{"formula": "Ni", "sg": "Fm-3m", "case": "(111) surface, 10.2 Å film", "xc": "PBE", "work function [eV]": 5.03, "measured": "work function = 5.22 eV (fcc, single crystal, (111) face, thermionic emission)"}
{"formula": "Ga₂In₂AsSb₃", "sg": "Cm, #8", "xc": "vdW-DF-cx", "theoretical band gap [eV]": 0.00}
{"formula": "intermetallic TiAl₂", "sg": "Cmmm, #65", "xc": "LDA", "remark": "doubtful: it includes the strain energy of another functional's geometry", "formation energy [eV/atom]": -0.45}
{"formula": "Sc₄AlN₅ (scandium aluminum nitride)", "sg": "C2/m, #12", "case": "(1 0 0) surface, d_slab = 13.6 Å", "xc": "PBE", "surface energy [J/m2]": 3.32}